Computed values

amorphous InGaZnO4 with 6.9 OH per nm², band of the antisymmetric C-H stretch of CH2 bonded to C and N (2 modes per cell) at the reacting site before the step O-H* + O-SiH2(NEt2)* → (O)2SiH2* + HNEt2 (earlier: SiH2(NEt2)2 binds at O-H and loses NEt2 as HNEt2), 1.2 nm² cell / DFT-PBEsol (remark: such values missed their lab check in r2SCAN+rVV10; one small patch, and a learned potential made the glass) / harmonic wavenumber (intensity-weighted mean) 2969 cm-1
amorphous oxide of In and Zn in the atomic ratio 1:5, O atom (neighbours Zn at 1.84 Å (which has 3 O), Zn at 1.96 Å (4 O), Zn at 1.99 Å (3 O), Zn at 2.03 Å (4 O); 1.88 Å from the defect) at an O vacancy (charge 0; the missing O was bonded to 1 In and 4 Zn; nearest metals Zn at 1.7 Å, Zn at 1.7 Å, In at 2.3 Å, Zn at 2.3 Å and Zn at 2.4 Å) / r²SCAN with half a core hole (remark: such values missed their lab check; a learned potential made the glass; it may ionize in a larger cell) / shift of the onset of the O K-edge absorption (relative to the same atom without the defect) -0.25 eV / shift of the centroid of the O K-edge absorption (relative to the same atom without the defect) 0.26 eV
amorphous In2O3, O atom (bonded to 4 In; 3.54 Å from the defect) at interstitial H (charge +1; as a hydroxyl; nearest metals In at 2.5 Å, In at 2.6 Å, In at 2.7 Å, In at 2.8 Å and In at 3.0 Å) / DFT-r2SCAN (remark: such values missed their lab check; a learned potential made the glass) / quadrupole coupling C_Q of ¹⁷O -1.78 MHz / field-gradient asymmetry η 0.86
the aqueous cleavage of the Si-O bond of Si(OH)2F-OSi(OH)3 (a cluster model of SiO2) by H3PO4, 4 further explicit waters, etchant at 1 mol/L, associative path / ωB97M-V/SMD//B3LYP-D4 (remark: this method missed its lab check) / gas-phase electronic part of the Gibbs energy barrier at 25 °C -59.4 kJ/mol / continuum solvation part of the Gibbs energy barrier at 25 °C 42.6 kJ/mol / zero-point part of the Gibbs energy barrier at 25 °C 9.8 kJ/mol / thermal enthalpy part of the Gibbs energy barrier at 25 °C -8.9 kJ/mol / entropic (-TΔS) part of the Gibbs energy barrier at 25 °C 77.5 kJ/mol